Calculated properties

optB88-vdW on rev-vdW-DF2 geometries gives an ordered monolayer of the thiol C8H18S (R-SH → RS* + ½ H2, R = octyl) on bare Co(0001) (4.76 molecules per nm², 1 per cell) (remark: not checked against measurements; uncertain by about 0.2 μB) a spin moment of the ferromagnetic slab after coating minus that before of -0.7 μB per molecule.